- Cs2TlCl5 [I4mm], (100) surface, 7.7 Å film: HSE06 hybrid DFT calculated E$_g$ (direct) 3.833 eV
- CaPtSn [P-62m, #189]: HSE12s near-Fermi-level density of states (DOS, window half-width ≈ 0.2 eV) 0.325 states/eV per atom